First-principles data

Q: What does ωB97X-D3(BJ) give for gaseous Si(NH2)(OMe)⁻ (doublet, anion of: amido(methoxo)silicon) (remark: more diffuse functions might bind the anion more; the ion is at best metastable)?
A: The energy of zero-point vibrations is 1.800 eV.

Q: What does ωB97X-D3(BJ) give for gaseous Ta(NH2)2⁻ (triplet, anion of: diamidotantalum)?
A: The energy of zero-point vibrations is 1.253 eV, the min. harmonic vib. freq. is 103 cm⁻¹ and the highest ν_harm is 3670 cm⁻¹.

Task: estimate the ωB97X-D3(BJ) result for gaseous InMeI2⁻ (doublet, anion of: diiodo(methyl)indium).
Answer: energy of zero-point vibrations 0.982 eV, min. harmonic vib. freq. 42 cm⁻¹ and highest ν_harm 3149 cm⁻¹

Task: estimate the ωB97X-D3(BJ) result for gaseous AlHPh⁻ (singlet, anion of: hydrido(phenyl)aluminium).
Answer: energy of zero-point vibrations 2.593 eV

Q: What does ωB97X-D3(BJ) give for gaseous MoBr2(CO)3⁺ (doublet, cation of: dibromotricarbonylmolybdenum)?
A: The energy of zero-point vibrations is 0.709 eV.

Q: What does ωB97X-D3(BJ) give for gaseous PhNMe2 (name: N,N-dimethylaniline)?
A: The energy of zero-point vibrations is 4.769 eV.

Q: What does ωB97X-D3(BJ) give for gaseous SiBr4⁻ (doublet, anion of: silicon tetrabromide)?
A: The energy of zero-point vibrations is 0.107 eV, the min. harmonic vib. freq. is 56 cm⁻¹ and the highest ν_harm is 409 cm⁻¹.

Task: estimate the ωB97X-D3(BJ) result for gaseous SnH3(NHMe) (name: trihydrido(methylamido)tin).
Answer: energy of zero-point vibrations 2.030 eV

Task: estimate the ωB97X-D3(BJ) result for gaseous TaH2F2 (name: difluorodihydridotantalum).
Answer: energy of zero-point vibrations 0.442 eV, min. harmonic vib. freq. 130 cm⁻¹ and highest ν_harm 1960 cm⁻¹

Q: What does ωB97X-D3(BJ) give for gaseous TiCpCl2 (name: dichloro(cyclopentadienyl)titanium)?
A: The energy of zero-point vibrations is 2.399 eV.

Q: What does ωB97X-D3(BJ) give for gaseous PbBr3 (name: lead tribromide)?
A: The energy of zero-point vibrations is 0.051 eV.

Task: estimate the ωB97X-D3(BJ) result for gaseous COS⁺ (doublet, cation of: carbonyl sulfide).
Answer: energy of zero-point vibrations 0.238 eV